DFT results

In2O3 in the amorphous phase, In atom (neighbours O at 2.10, 2.18, 2.22 and 2.32 Å; H at 1.78 Å; nearest metal In at 3.27 Å; 1.77 Å from the defect) at an O vacancy holding one H (charge +1; as H on metal; the missing O was bonded to 4 In; nearest metals In at 1.8 Å, In at 2.6 Å, In at 2.6 Å, In at 3.6 Å and In at 3.6 Å) by LAK ΔSCF on r²SCAN geometries (remark: not checked against measurements; a learned potential made the glass; includes a lasting rearrangement of the glass; without the cell's charged background, about 0.2 eV higher per unit of positive charge) -> In 3d binding energy relative to the average for indium in the defect-free film 0.03 eV
C (Fd-3m), Ni on C's site, net spin 3 μB at charge -1 and 2 μB at charge -2 by HISS (remark: such barriers missed their lab check, and real ones can be far lower) -> Marcus barrier for electron capture in charge state -1 0.78 eV